First-principles data

α-cristobalite SiO2(101) with 4.9 single silanols per nm², band of the Si-O stretch of OH bonded to Si (mixed with the motion of the slab's own bonds; the lower in wavenumber of 2 such; one mode per cell) at the reacting site after the step O-SiMe3* + ZrCl4 → O-ZrCl3* + SiMe3Cl (earlier: SiMe3(NMe2) binds at O-H and loses NMe2 as HNMe2), 1.6 nm² cell by DFT (PBEsol) (remark: not checked against measurements; the product may have lower forms) → absolute IR intensity A per cell (E-field perpendicular to the surface) 60 km/mol